Computed values

We ran r2SCAN+rVV10 on the band of the umbrella of CH3 bonded to N (mixed with the antisymmetric deformation of CH3 bonded to Si; 2 modes per cell) at the reacting site after the step SiMe3(NMe2) → SiMe3* + NMe2* on clean Cu(100) surface (cell covering 1.0 square nanometres) (remark: not checked against measurements; the product may have lower forms) and found that its IIR per cell (E ⊥ surface) is 0.1 km/mol.

When the reactant complex of the gas-phase ligand exchange Sc(C2H5)2Br + Zn(C2H5)2 → Sc(C2H5)3 + Zn(C2H5)Br (singlet) is calculated with ωB97X-D3(BJ), the entropy minus the summed entropies of the isolated reactants, all at 1 bar and 298 K is -211.3 J/(mol K), the internuclear distance R(Sc–Zn) of the additional bond between the two reactant fragments is 2.61 angstrom, the Sc-Zn MBO (additional reactant–reactant bond) is 0.15, the internuclear distance R(Sc–C) of the additional bond between the two reactant fragments is 2.62 angstrom, the Sc-C MBO (additional reactant–reactant bond) is 0.20 and the internuclear distance R(C–Zn) of the additional bond between the two reactant fragments is 2.19 angstrom.

We ran optB88-vdW//rev-vdW-DF2 on CH3N* → CH2N* + H* on Co/Si-terminated CoSi2(110) (remark: not checked against measurements) and found that its energy of reaction with all species adsorbed separately is 0.77 eV.

When a Mo-on-Al substitution in alpha-Al2O3 (R-3c, No. 167) (defect charge of +3) is calculated with PBEsol (partly with r2SCAN force constants) + T-matrix (remark: not checked against measurements; the defect's scattering is probably a little low; a charged defect's resonance can depend on the cell's size), the ν_res, lowest resonant scattering frequency of phonons, sharp or broad, from phase shifts is 4.1 THz.

We ran HSE06 on r2SCAN geometries on a Zn atom (bonded to 4 O; 2.97 Å from the defect) at an O vacancy with one H 4.6 Å away (charge -1; as H on metal; the missing O was bonded to 3 In and 1 Zn; the metals nearest to the vacant site are In at 1.7 Å, In at 2.3 Å, In at 2.5 Å, In at 2.5 Å and Zn at 3.5 Å) in In-Zn-O in the amorphous phase (In:Zn at. ratio 1:1) (remark: such values missed their lab check; a learned potential made the glass; it may ionize in a larger cell; metals trap two of the electrons, and in HSE06 such forms are almost never as stable as charge +1; the sign means little, as η is near 1) and found that its C_Q(⁶⁷Zn) is -15.9 MHz.

When HI adsorbed on C2H5-precovered Ru(0001) with 5.9 C2H5 per nm² (1.02 nm² of surface per periodic cell) is calculated with RPBE//rev-vdW-DF2 (remark: the same calculation in rev-vdW-DF2 missed its lab check on clean surfaces), the adsorption energy E_ads (negative = bound) is 0.09 eV.

When an O atom (bonded to 4 In; 2.97 Å from the defect) at an O vacancy holding one H (charge -1; as H on metal; the missing O was bonded to 2 In and 1 Ga; nearest metals Ga at 1.6 Å, In at 1.9 Å, In at 2.4 Å, In at 3.1 Å and Ga at 3.1 Å) in In-Ga-O in the amorphous phase (In:Ga at. ratio 2:1) is calculated with r2SCAN (remark: not checked against measurements; a learned potential made the glass; metals trap two of the electrons, and in HSE06 such forms are almost never as stable as charge +1; without the cell's charged background, about 0.2 eV higher per unit of positive charge; with the core hole its sign may differ), the initial-state O 1s binding energy relative to the average for oxygen in the defect-free film is 0.02 eV and the initial-state O 1s core-level shift (CLS) from the same atom's binding energy in the pristine structure is -0.03 eV.

We ran RPBE on r2SCAN geometries on a Zn-on-B substitution in hexagonal NbB2 (P6/mmm, No. 191) (remark: not checked against measurements) and found that its defect formation energy of dissolved Zn, chemical potentials fixed by bulk Zn and bulk B is 2.83 eV.

When the intermediate in the aqueous cleavage of the Ga-O bond of Ga(OH)2(H2O)-OGa(OH)2(H2O) (a cluster model of Ga2O3) by NH2OH (by its O) (3 further explicit waters, etchant at 1 mol/L, a path on which the metal first binds the new group; at this point: with the bond whole and a new group other than water on the metal) is calculated with ωB97M-V/SMD//B3LYP-D4, the Wiberg bond order between the central Ga and the leaving O is 0.51, the charge of the central Ga in Knizia's intrinsic atomic orbital scheme is 1.37 e and the leaving O atom charge (IAO) is -0.83 e.

When In diffusion by exchange with a vacancy in orthorhombic Ni2Si (Pnma, No. 62) (Ni sublattice, paired with V_Ni, lattice parameters b < a < c) is calculated with r2SCAN (remark: not checked against measurements), the impurity–vacancy binding energy (positive if attractive) is 0.43 eV.

We ran r2SCAN on an O atom (bonded to 3 Ga; 3.03 Å from the defect) at interstitial H (charge -1; as H on metal; nearest metals Ga at 1.6 Å, Ga at 2.3 Å, Ga at 2.6 Å, Ga at 3.0 Å and Ga at 3.2 Å) in Ga-Zn-O in the amorphous phase (Ga:Zn at. ratio 5:1) (remark: not checked against measurements; a learned potential made the glass; usually not the lowest form at this charge; without the cell's charged background, about 0.2 eV higher per unit of positive charge; with the core hole its sign may differ) and found that its initial-state O 1s binding energy relative to the average for oxygen in the defect-free film is -0.03 eV and its initial-state O 1s core-level shift (CLS) from the same atom's binding energy in the pristine structure is -0.35 eV.

We ran HSE06 on a substitutional Li atom in cubic C (Fd-3m, No. 227) (charge +1, spin 1, about C3v symmetry, nucleus: C with 4 C at 1.53 to 1.55 Å, 2.33 Å from the atom with the most spin, mean of 6 alike) (remark: may be spin-contaminated) and found that its smallest-magnitude principal value of the ¹³C hyperfine tensor is 12.0 MHz, its principal ¹³C hyperfine coupling constant of intermediate magnitude is 12.2 MHz, its principal ¹³C hyperfine coupling constant of largest magnitude is 21.2 MHz and its core-polarization contribution to the ¹³C isotropic hyperfine coupling constant is -2.92 MHz.

When As substituting for Si at the coincidence interface of tetragonal MoSi2(110) with O-terminated α-quartz SiO2(0001) (one solute atom per 1.59 nm², matched at 9:7 surface cells, rotated by 19°, SiO2 strained by 4.4% and 4%) is calculated with r2SCAN (remark: this method missed its lab check; an idealized interface, with no sites tried inside the SiO2; the partner has distorted; the conductor would break within itself first; the fracture surfaces are metastable; the bare oxygen-rich face may have a lower form), the Rice-Wang strengthening energy per solute atom (positive = strengthening, negative = embrittling), solute remaining on the MoSi2 surface is -1.53 eV and the change in Griffith work of interfacial separation due to the solute, per unit area, solute on the MoSi2 free surface after cleavage is -0.15 J/m^2.

We ran HSE06 on an Au-on-Al substitution in luzonite Ga3AlAs4 (ordered structure, atoms exchanged with the bulk elements) (remark: not checked against measurements) and found that its defect formation energy at mid-gap is 2.62 eV, its ground-state defect charge for EF − EV = Eg/2 is -2 e, its energy of formation for net charge -1 with the electron chemical potential at the VBM is 3.47 eV and its energy of formation for net charge -2 with the electron chemical potential at the VBM is 4.29 eV.

When the reaction Cu(hfac)(cod)(g) + 2 AlH3(N(CH3)3)(g) → CuAl(s) + AlH2(hfac)(g) + cod(g) + 2 N(CH3)3(g) + 2 H2(g) (cod: 1,5-cyclooctadiene, hfac: hexafluoroacetylacetonate) is calculated with r2SCAN+rVV10//rev-vdW-DF2 (remark: this method missed its lab check, putting depositions too far uphill), the electronic energy change of the reaction, ΔE is -1.34 eV, the thermodynamic driving force as ΔG of reaction at 200 °C, each gas at 1 bar is -3.40 eV, the thermodynamic driving force as ΔG of reaction at 300 °C, each gas at 1 bar is -3.80 eV and the thermodynamic driving force as ΔG of reaction at 400 °C, each gas at 1 bar is -4.19 eV.

When the fourth transition state in the aqueous cleavage of the Si-N bond of Si(NH2)F2-N(SiH3)2 (a cluster model of silicon nitride) by water (helped by NH3) (3 further explicit waters, etchant at 1 mol/L, associative path; at this point: Si-O forms) is calculated with ωB97M-V/SMD//B3LYP-D4, the Wiberg bond order between the central Si and the leaving N is 0.65, the charge of the central Si in Knizia's intrinsic atomic orbital scheme is 1.88 e, the leaving N atom charge (IAO) is -1.34 e and the Si-O WBO (bond being formed) is 0.14.

We ran HSE06-D3(BJ)//r2SCAN+rVV10 on the etch step (*N)SiF3 + H2S(g) → *NH + SiF3(SH)(g) (H2S breaking the last Si-N back bond; once the site has reacted with 2 HF; the site also has a dative bond) on β-Si3N4(0001) with 6.0 NH2 and 6.0 NH per nm² (1.50 nm² cell) (remark: not checked against measurements; the reference surface relaxed to a lower form) and found that its E_ads = E(surface + reactant) − E(surface) − E(reactant) is -0.40 eV.

We ran r2SCAN ΔSCF on r2SCAN+rVV10 geometries on a C atom (in C6H13O3V; bonded to O and 2 C) of the adsorbed product of the step O-VO(OiPr)2* + H → O-VO(OiPr)(OCMe2)* + H2 (earlier: VO(OiPr)3 binds at O-H and loses OiPr as iPrOH) on α-cristobalite SiO2(101) with 4.9 single silanols per nm² (coverage 0.61 per nm²) (remark: its lab check passed, but had no case like this; the product may have lower forms; less sure, as electrons probably drifted into a level that the hole pulls down) and found that its BE(C 1s) relative to E_vac of the surface prior to adsorption (single-line experimental calibration) is 292.45 eV.

When an In-on-W substitution in cubic WN (Pm-3m, No. 221) (chemical potentials bounded by the elemental phases or spontaneous vacancy formation, competing compounds not considered) is calculated with r2SCAN (remark: not checked against measurements), the defect formation energy of dissolved In, W-rich chemical potentials, bulk In reference is 3.83 eV and the defect formation energy of dissolved In, N-rich chemical potentials, bulk In reference is 2.87 eV.

We ran HSE06 on O on Se's site in orthorhombic Sb2Se3 (Pnma) (on the 4c site with 3 Sb neighbours at a mean 2.76 Å) (remark: a lower state may be missing) and found that its only stable charge state q is 0.00 e.

When a Cl atom (bonded to Cl) of intact adsorbed Cl2 on fluorinated monoclinic HfO2(001), with 7.6 bridging F per nm² (coverage 0.95 per nm²) is calculated with r2SCAN on r2SCAN+rVV10 geometries (remark: one of several forms of this termination; the surface is metastable, as it has a lower form; less sure, as electrons probably drifted into a level that the hole pulls down), the Bader charge of Cl with the core hole (hole charge included) is 0.39 e and the ΔN_Bader of the adsorbate (core-hole state minus ground state, overestimates charge transfer) is 0.42.

When gaseous MoCl3Br2 (name: dibromotrichloromolybdenum) is calculated with G0W0@ωB97X-D3(BJ)//ωB97X-D3(BJ) (remark: not checked against measurements), the BE of occupied level 1 (levels counted from the highest, degeneracies grouped) is 9.4 eV, the BE of occupied level 2 (levels counted from the highest, degeneracies grouped) is 10.2 eV, the BE of occupied level 3 (levels counted from the highest, degeneracies grouped) is 10.5 eV, the BE of occupied level 4 (levels counted from the highest, degeneracies grouped) is 10.7 eV, the BE of occupied level 5 (levels counted from the highest, degeneracies grouped) is 11.0 eV and the BE of occupied level 6 (levels counted from the highest, degeneracies grouped) is 11.1 eV.

We ran r2SCAN+rVV10//rev-vdW-DF2 on CH3CCH2N(CH3)CH3 adsorbed on the Al-terminated Ni2Al3(10-11) surface (remark: the same calculation in rev-vdW-DF2 missed its lab check) and found that its formation energy w.r.t. CH4(g) + NH3(g) + H2(g) is 3.57 eV.

When a Hf atom (bonded to 6 O at 2.06 to 2.33 Å and 1 Si at 2.86 Å; 2.0 Å from the defect's centre; 0.9 Å into the monoclinic HfO2 from the interface) at an O vacancy (charge -1; spin moment 1 μB; 0.6 Å into the amorphous SiO2 from the interface) in a stack of monoclinic HfO2(001) slab supported on non-crystalline SiO2 is calculated with PBEsol ΔSCF on HSE06 geometries (remark: atoms' shifts narrowly missed their lab check; one small model of the interface; the mean of any spin-split line; the frozen core made Hf's shifts 21% too large in test molecules), the EB(Hf 4f) − mean EB(Hf 4f, interior of defect-free monoclinic HfO2) is -1.00 eV.